Simulation summary

Crystal & Case & Theory & N↑ − N↓ in the atom's Voronoi cell [electrons] \\
\hline
4H-SiC & substitutional Os on the Si site, 4H polytype, charge +2, spin 1, on the quasi-cubic site of Si, about C3v symmetry, nucleus: C with 1 Os at 1.94 Å and 3 Si at 1.94 Å, 1.94 Å from the atom with the most spin & r2SCAN on HSE06 geometries & 0.095 \\